Simulation summary

| crystal | functional | remark | BDE(0 K) [eV] |
|---|---|---|---|
| splitting of a free GeCl4(NH3) molecule into neutral GeCl3(NH3) and Cl fragments | r2SCAN-D4//ωB97X-D3(BJ) | not checked against measurements | 3.27 |
| Cu–O2CH bond cleavage in gas-phase Cu(O2CH) | PBE0-D3(BJ)//ωB97X-D3(BJ) | not checked against measurements | 3.33 |
| gas-phase dissociation HfCp2(NH2) → HfCp(NH2) + Cp | B2GP-PLYP-D3(BJ)//ωB97X-D3(BJ) | not checked against measurements | 4.86 |
| splitting of a free WCl3 molecule into neutral WCl2 and Cl fragments | ωB97M-V//ωB97X-D3(BJ) | not checked against measurements; a ground state's spin is unsure | 4.46 |
| gas-phase dissociation ReO3Me → ReO2Me + O | B2GP-PLYP-D3(BJ)//ωB97X-D3(BJ) | not checked against measurements | 6.75 |
| gas-phase dissociation TeHMe → TeH + CH3 | ωB97M-V//ωB97X-D3(BJ) | not checked against measurements | 2.18 |
| reaction OsI(g) → Os(g) + I(g) | PBE0-D3(BJ)//ωB97X-D3(BJ) | not checked against measurements | 2.58 |
| splitting of a free IrOCl molecule into neutral IrO and Cl fragments | B2GP-PLYP-D3(BJ)//ωB97X-D3(BJ) | not checked against measurements; a ground state's spin is unsure | 4.26 |